polar orthorhombic (Pca21) Hf0.5Zr0.5O2 with Al on 6.25% of the cation sites and W on 3.12% of the cation sites, zero external stress, random alloy modelled by one Zr15Hf14Al2WO64 SQS by DFT-HSE06 (remark: not checked against measurements) => mean electronic dielectric constant 4.50
Cr-doped m-ZrO2 (P21/c), 12.5 cat% Cr, with 3.12% compensating O vacancies, zero external stress, random alloy modelled by one Zr28Cr4O62 SQS by DFT (LDA) (remark: not checked against measurements) => mean electronic dielectric constant 5.62
tetragonal P42/nmc Hf0.5Zr0.5O2 with Ba substituting 3.12% of the cation sites and charge-compensating vacancies on 1.56% of the O sites, epitaxial constraint: polar phase (001), biaxial strain +1%, orientation of lowest energy for this phase, 1 SQS, Zr16Hf15BaO63 by r2SCAN+rVV10 (remark: not checked against measurements; the tetragonal cell is distorted, and is tetragonal only on average) => mean electronic dielectric constant 4.84
cerium-doped tetragonal-phase HfO2 (P42/nmc), doping level 9.38% of cation sites, zero external stress, random alloy modelled by one Hf29Ce3O64 SQS by r2SCAN+rVV10 (remark: not checked against measurements) => mean electronic dielectric constant 5.00
ZrO2, tetragonal, S.G. P42/nmc, cation sites 6.25% Sr and 6.25% Mo, zero external stress, random alloy modelled by one Zr28Sr2Mo2O64 SQS by DFT-r2SCAN (remark: not checked against measurements) => mean electronic dielectric constant 5.07
tetragonal (P42/nmc) HfO2 with Gd on 6.25% of the cation sites and compensating vacancies on 1.56% of the O sites, clamped to the polar phase's (001) plane at +2% biaxial strain, in its own lowest orientation, one quasi-random Hf30Gd2O63 cell by DFT-r2SCAN (remark: not checked against measurements; the tetragonal cell is distorted, and is tetragonal only on average) => mean electronic dielectric constant 4.52
tetragonal P42/nmc Hf0.5Zr0.5O2 with Y substituting 12.5% of the cation sites and charge-compensating vacancies on 3.12% of the O sites, epitaxial constraint: polar phase (001), biaxial strain -2%, orientation of lowest energy for this phase, 1 SQS, Hf14Zr14Y4O62 by DFT-r2SCAN (remark: not checked against measurements; the tetragonal cell is distorted, and is tetragonal only on average) => mean electronic dielectric constant 4.76
monoclinic (P21/c) ZrO2 where La and Y occupy 6.25% and 6.25% of the cation sites and compensating vacancies occupy 3.12% of the O sites, zero external stress, random alloy modelled by one Zr28La2Y2O62 SQS by DFT-r2SCAN (remark: not checked against measurements) => mean electronic dielectric constant 4.73